First-principles data

Compound & Case & Functional & Remark & Result \\
\hline
Ru(0001)-(2×2) with 0.25 ML of O in hcp sites & C atom (in CO; bonded to O, and to Ru of the surface) of reacted Cr(CO)6 (split into C5CrO5 (on Ru) and CO (on Ru)), coverage 0.99 per nm² & RPBE ΔSCF on r2SCAN+rVV10 geometries & its lab check passed, but had no case like this; other products may be lower & core-level C 1s binding energy (from the Fermi level, calibrated to one measured line) 285.46 eV \\
clean α-Al2O3(0001) & C atom (bonded to 3 H and C; C-C 1.47 Å) of intact adsorbed acetylacetone (enol), coverage 0.73 per nm² & PBEsol ΔSCF on r2SCAN+rVV10 geometries & at best metastable, as a reacted form is lower & core-level C 1s binding energy (from the vacuum level of the adsorbate-free surface, calibrated to one measured line) 291.02 eV \\
amorphous SiO2 with 4.1 OH per nm² & C atom (in C7H8OSi; bonded to 2 C and Si) of the adsorbed product of the step O-H* + O-SiPh(OMe)2* → (O)2SiPh(OMe)* + MeOH (earlier: SiPh(OMe)3 binds at O-H and loses OMe as MeOH), coverage 0.69 per nm² & HSE06 ΔSCF on r2SCAN+rVV10 geometries & its lab check passed, but had no case like this; one small patch, and a learned potential made the glass; the surface is metastable, as it has a lower form; the product may have lower forms & core-level C 1s binding energy (from the vacuum level of the adsorbate-free surface, calibrated to one measured line) 290.03 eV \\
gaseous bis(dimethylamino)silane (SiH2(NMe2)2) & C atom (bonded to 3 H and N; one of 4 alike), isolated molecule & HSE06 ΔSCF on r2SCAN+rVV10 geometries & - & core-level C 1s binding energy (from the vacuum level, calibrated to one measured line) 291.27 eV; core-level C 1s binding-energy shift (relative to C bonded to 4 H in gaseous CH4) 0.43 eV \\
β-Si3N4(0001) termination carrying 6.0 NH2 + 6.0 NH per nm² & C atom (bonded to 3 H and Al; one of 2 alike) of intact adsorbed AlHMe2, coverage 0.67 per nm² & r2SCAN ΔSCF on r2SCAN+rVV10 geometries & its lab check passed, but had no case like this & core-level C 1s binding energy (from the vacuum level of the adsorbate-free surface, calibrated to one measured line) 287.14 eV \\
bare Cu(111) & C atom (in CCl2; bonded to 2 Cl) of reacted CCl4 (split into CCl2 (on Cu) and 2 × Cl (on Cu)), coverage 1.14 per nm² & r2SCAN ΔSCF on r2SCAN+rVV10 geometries & its lab check passed, but had no case like this; other products may be lower & core-level C 1s binding energy (from the Fermi level, calibrated to one measured line) 284.09 eV \\
bare (100)-oriented germanium surface with asymmetric dimers in a primitive (2×2) pattern & C atom (bonded to 3 H and C) of intact adsorbed acetic acid, coverage 0.78 per nm² & r2SCAN ΔSCF on r2SCAN+rVV10 geometries & less sure, as electrons probably drifted into a level that the hole pulls down & core-level C 1s binding energy (from the vacuum level of the adsorbate-free surface, calibrated to one measured line) 291.15 eV \\
gaseous bis(N,N'-diisopropylacetamidinato)magnesium (Mg(iPr-amd)2) & C atom (bonded to 2 N and C; one of 2 alike), isolated molecule & RPBE ΔSCF on r2SCAN+rVV10 geometries & its lab check passed, but lacked some of these elements & core-level C 1s binding energy (from the vacuum level, calibrated to one measured line) 291.39 eV; core-level C 1s binding-energy shift (relative to C bonded to 4 H in gaseous CH4) 0.55 eV \\
(0001) face of hexagonal-phase La2O3 after hydroxylation, with OH at an areal density of 10.0 nm⁻² & C atom (in C6H16HfN2; bonded to 3 H and C; one of 2 alike) of the adsorbed product of the step O-H* + O-Hf(NEtMe)3* → (O)2Hf(NEtMe)2* + HNEtMe (earlier: Hf(NEtMe)4 binds at O-H and loses NEtMe as HNEtMe), coverage 0.83 per nm² & PBEsol ΔSCF on r2SCAN+rVV10 geometries & its lab check passed, but had no case like this; one of several forms of this termination; the surface is metastable, as it has a lower form; the product may have lower forms; a little less sure, as it converged slowly & core-level C 1s binding energy (from the vacuum level of the adsorbate-free surface, calibrated to one measured line) 288.54 eV \\
gaseous benzotriazole & C atom (bonded to H and 2 C; C-C 1.38 to 1.41 Å; the higher in binding energy of 2 such), isolated molecule & PBEsol ΔSCF on r2SCAN+rVV10 geometries & - & core-level C 1s binding energy (from the vacuum level, calibrated to one measured line) 290.69 eV; core-level C 1s binding-energy shift (relative to C bonded to 4 H in gaseous CH4) -0.15 eV \\
clean RuAl(110) surface & C atom (in C10H9Ru; bonded to H, 2 C and Ru; one of 6 alike) of reacted RuCp2 (split into C10H9Ru (on Al and Ru) and H (on Ru)), coverage 1.00 per nm² & PBEsol ΔSCF on r2SCAN+rVV10 geometries & its lab check passed, but had no case like this; other products may be lower & core-level C 1s binding energy (from the Fermi level, calibrated to one measured line) 284.74 eV \\
amorphous InGaZnO4 with 6.9 OH groups/nm² & C atom (bonded to 3 H and C) of intact adsorbed EtOH, coverage 0.86 per nm² & PBEsol ΔSCF on r2SCAN+rVV10 geometries & its lab check passed, but had no case like this; one small patch, and a learned potential made the glass; the surface is metastable, as it has a lower form & core-level C 1s binding energy (from the vacuum level of the adsorbate-free surface, calibrated to one measured line) 289.81 eV \\
fluorinated monoclinic HfO2(-111), with 18.3 F per nm² & C atom (bonded to O and 2 C; one of 2 alike) of intact adsorbed hexafluoroacetylacetone (enol), coverage 0.76 per nm² & HSE06 ΔSCF on r2SCAN+rVV10 geometries & its lab check passed, but had no case like this; the surface is metastable, as it has a lower form; a bond of the surface opens & core-level C 1s binding energy (from the vacuum level of the adsorbate-free surface, calibrated to one measured line) 294.64 eV \\
clean AlN(10-10) surface & C atom (in C4H12NSi; bonded to 3 H and Si; one of 2 alike) of reacted SiMe2(NMe2)2 (split into C4H12NSi (on Al and N) and C2H6N (on Al)), coverage 1.08 per nm² & r2SCAN ΔSCF on r2SCAN+rVV10 geometries & its lab check passed, but had no case like this; other products may be lower & core-level C 1s binding energy (from the vacuum level of the adsorbate-free surface, calibrated to one measured line) 289.02 eV \\
Ir(111), with a quarter layer of O in fcc hollows (2×2) & C atom (in C5H4N; bonded to N and C, and to O of the surface) of reacted pyridine (split into C5H4N (on Ir and O) and H (on Ir)), coverage 0.98 per nm² & r2SCAN ΔSCF on r2SCAN+rVV10 geometries & its lab check passed, but had no case like this; other products may be lower & core-level C 1s binding energy (from the Fermi level, calibrated to one measured line) 286.35 eV \\
Cl/Si(100)-(2×1) (1 ML, one Cl per dimer atom) & C atom (in C4H10Ga; bonded to 3 H and C; one of 2 alike) of reacted GaEt3 (split into C4H10ClGa (with Cl from the slab, with no bond to the surface) and C2H5 (on Si)), coverage 0.85 per nm² & r2SCAN ΔSCF on r2SCAN+rVV10 geometries & its lab check passed, but had no case like this; other products may be lower & core-level C 1s binding energy (from the vacuum level of the adsorbate-free surface, calibrated to one measured line) 289.52 eV \\
Mo(110) surface with a 1/2 ML (2×1) oxygen overlayer in threefold sites & C atom (in C4H10Ga; bonded to 3 H and C; one of 2 alike) of reacted GaEt3 (split into C4H10Ga (on O) and C2H5 (on Mo)), coverage 0.89 per nm² & RPBE ΔSCF on r2SCAN+rVV10 geometries & its lab check passed, but had no case like this; other products may be lower; the hole is probably overscreened in this small cell & core-level C 1s binding energy (from the Fermi level, calibrated to one measured line) 285.00 eV \\
gaseous carbon monoxide (CO) & C atom (bonded to O), isolated molecule & PBEsol ΔSCF on r2SCAN+rVV10 geometries & - & core-level C 1s binding energy (from the vacuum level, calibrated to one measured line) 296.39 eV; core-level C 1s binding-energy shift (relative to C bonded to 4 H in gaseous CH4) 5.55 eV \\
clean InP(110) surface & C atom (in C3H9Si; bonded to 3 H and Si; one of 3 alike) of the adsorbed product of the step SiMe3(NMe2) → SiMe3* + NMe2*, coverage 0.68 per nm² & r2SCAN ΔSCF on r2SCAN+rVV10 geometries & its lab check passed, but had no case like this; the product may have lower forms & core-level C 1s binding energy (from the vacuum level of the adsorbate-free surface, calibrated to one measured line) 288.87 eV \\
uncovered (111) face of aluminum & C atom (in C2H6Si; bonded to 3 H and Si; one of 2 alike) of the adsorbed product of the step SiMe3* → SiMe2* + Me* (earlier: SiMe3(NMe2) dissociates at its bond to NMe2), coverage 0.91 per nm² & PBEsol ΔSCF on r2SCAN+rVV10 geometries & its lab check passed, but had no case like this; the product may have lower forms & core-level C 1s binding energy (from the Fermi level, calibrated to one measured line) 283.93 eV \\
gaseous methoxo(methyl)bis(methylcyclopentadienyl)hafnium (Hf(MeCp)2Me(OMe)) & C atom (bonded to 3 H and C; one of 2 alike), isolated molecule & RPBE ΔSCF on r2SCAN+rVV10 geometries & its lab check passed, but lacked some of these elements & core-level C 1s binding energy (from the vacuum level, calibrated to one measured line) 290.38 eV; core-level C 1s binding-energy shift (relative to C bonded to 4 H in gaseous CH4) -0.46 eV \\
gaseous N,N'-diisopropyl-N'',N''-dimethylguanidine (Hguan) & C atom (bonded to H, N and 2 C; C-N 1.47 Å, C-C 1.52 to 1.53 Å), isolated molecule & RPBE ΔSCF on r2SCAN+rVV10 geometries & - & core-level C 1s binding energy (from the vacuum level, calibrated to one measured line) 291.37 eV; core-level C 1s binding-energy shift (relative to C bonded to 4 H in gaseous CH4) 0.53 eV \\
gaseous bis(1-dimethylamino-2-methyl-2-propoxo)nickel (Ni(dmamp)2) & C atom (bonded to O and 3 C; one of 2 alike), isolated molecule & RPBE ΔSCF on r2SCAN+rVV10 geometries & its lab check passed, but lacked some of these elements & core-level C 1s binding energy (from the vacuum level, calibrated to one measured line) 290.94 eV; core-level C 1s binding-energy shift (relative to C bonded to 4 H in gaseous CH4) 0.10 eV \\
bare C54-TiSi2(001) & C atom (bonded to O and W; C-O 1.15 Å, C-W 2.01 Å; one of 2 alike) of intact adsorbed W(CO)6, coverage 0.64 per nm² & RPBE ΔSCF on r2SCAN+rVV10 geometries & its lab check passed, but had no case like this; the thin slab distorts; the surface is metastable, as it has a lower form; at best metastable, as a reacted form is lower & core-level C 1s binding energy (from the Fermi level, calibrated to one measured line) 285.71 eV \\